Computed values

| Formula | Symmetry | System | Theory | Remark | Surface energy [J/m²] |
|---|---|---|---|---|---|
| triclinic Ni2SeTe2 | P-1 | (001) face, 19.9 Å film | HSEsol | doubtful: it includes the strain energy of another functional's geometry | 0.22 |
| AuCuIn4 | P4/mmm | (101) surface, 11.1 Å film | r2SCAN+D4 | - | 0.86 |